First-principles data

CSi (P63mc), Fe substituting for Si at the C-core basal-plane 90° Shockley partial, 4H polytype, Burgers vector 1/3⟨1-100⟩, line along ⟨11-20⟩, glide plane (0001), core structure: glide set, with the double-period reconstruction, one defect per 12.3 Å of line by dielectric-dependent r2SCAN hybrid on r2SCAN geometries (remark: the same calculation in r2SCAN missed its lab check in Si) → binding energy to the dislocation (positive = attractive) for a mid-gap Fermi level, charge state 0 at the core and -1 in the bulk 0.65 eV
Si (Fd-3m), Si_i at the undissociated 60° dislocation core, Burgers vector 1/2⟨110⟩, line along ⟨110⟩, glide plane (111), core structure: glide set, with a 5/7 ring and its core atoms paired along the line, one defect per 15.4 Å of line by DFT-r2SCAN (remark: this method missed its lab check) → binding energy to the dislocation in charge state 0 (positive = attractive) 2.32 eV
AsGa (F-43m), Cu_Ga at the As core of the vacancy-type Frank partial, b = 1/3⟨111⟩, ξ = ⟨110⟩, SF plane (111), best core geometry from the search, supercell length 16.0 Å per defect along the line by dielectric-dependent r2SCAN hybrid on r2SCAN geometries (remark: the same calculation in r2SCAN missed its lab check in Si) → binding energy to the dislocation (positive = attractive) for a mid-gap Fermi level, charge state 0 at the core and -2 in the bulk 1.03 eV